Crystal; Case; Functional; Remark; Average tail tilt angle from the surface normal [deg]
bare Nb(110); ordered monolayer of the carboxylic acid C7H6O2 (R-COOH → RCOO* + ½ H2, R = phenyl), 5.21 molecules per nm², 2 per cell; rev-vdW-DF2; "this kind of calculation missed its lab check; such tilts were far too large; a carboxylate has bent over, and binds through its carbon too"; 14
bare α-Al2O3(1-102); ordered monolayer of the carboxylic acid C13H26O2 (R-COOH → RCOO* + H*, R = dodecyl, H* on a surface anion), 2.74 molecules per nm², 2 per cell; rev-vdW-DF2; "this kind of calculation missed its lab check; such tilts were far too large"; 61.5
unmodified aluminum (111); ordered monolayer of the phosphonic acid C11H23O3P (R-PO(OH)2 → RPO3H* + ½ H2, R = undec-10-enyl), 4.15 × 10¹⁴ molecules/cm², 2 per cell; rev-vdW-DF2; "this kind of calculation missed its lab check; such tilts were far too large"; 41.5
bare Ir(111); ordered monolayer of the phosphonic acid C11H26NO3P (R-PO(OH)2 → RPO3H* + ½ H2, R = 11-aminoundecyl), 4.49 molecules per nm², 2 per cell; rev-vdW-DF2; "this kind of calculation missed its lab check; such tilts were far too large"; 36.5
clean rutile SnO₂ (110) surface; ordered monolayer of the thiol C6HF5S (R-SH → RS* + H*, R = pentafluorophenyl, H* on a surface anion), 3.11 × 10¹⁴ molecules/cm², 2 per cell; rev-vdW-DF2; "this kind of calculation missed its lab check; sensitive to the slab's thickness; such tilts were far too large"; 42
bare hexagonal La2O3(0001); ordered monolayer of the sulfonic acid C12H26O3S (R-SO3H → RSO3* + H*, R = dodecyl, H* on a surface anion), 3.74 molecules per nm², 2 per cell; rev-vdW-DF2; "this kind of calculation missed its lab check; such tilts were far too large; includes a rearrangement of the surface"; 49
uncoated AlN(10-10) substrate; ordered monolayer of the phosphonic acid C6H7O3P (R-PO(OH)2 → RPO3H* + H*, R = phenyl, H* on a surface anion), 2.59 × 10¹⁴ molecules/cm², 2 per cell; rev-vdW-DF2; "this kind of calculation missed its lab check; such tilts were far too large; protons moved, so the layer isn't quite the equation's product"; 25.5
clean rutile GeO₂ (110) surface; ordered monolayer of the alcohol C10H5F17O (R-OH → RO* + H*, R = 1H,1H,2H,2H-perfluorodecyl, H* on a surface anion), 2.24 × 10¹⁴ molecules/cm², 2 per cell; rev-vdW-DF2; "this kind of calculation missed its lab check; sensitive to the slab's thickness; such tilts were far too large"; 49